First-principles data

r²SCAN predicts that Ni2Mn (#141) has a magnetic moment per atom of 1.63 Bohr magnetons per atom.

HSE06 predicts that ZnAlPS (R3m) has an atomic volume of 20.2 Å³ per atom.

HSEsol+SOC gives the (100) surface of BaPtZn3 (I4mm) (8.8 Å film) a theoretical VBM–CBM gap of 0.00 eV.

r²SCAN gives Fe4Se3S3 (#155) (remark: doubtful: the cell and its end members may not have kept one structure) a ΔH_mix relative to Fe2Se3 (R-3c) and Fe2S3 (R-3c) of -29.79 meV per atom.

SevenNet-l3i5 (machine-learned potential) gives the (100) surface of YRu2CP (Cmcm) (3.7 Å film) a γ_surf of 1.54 J/m².

HSE06 predicts that a neutral missing vanadium atom (Va_V) (site 1 of 2) in MoV2TiN4 (#156) (32-atom supercell, referenced to the pure elements) (remark: doubtful: it includes the strain energy of another functional's geometry) has a defect formation energy of 4.96 eV.

LDA gives WS2O (Cmme) (remark: doubtful: it includes the strain energy of another functional's geometry) a ΔH_mix relative to WO3 (P4/nmm) and WS3 (P4/nmm) of -11.78 meV per atom.

HSE06 predicts that the CoSc2Si2 (100) surface (#127) (15.2 Å thick) (remark: doubtful: it includes the strain energy of another functional's geometry) has a γ_surf of 1.93 J/m².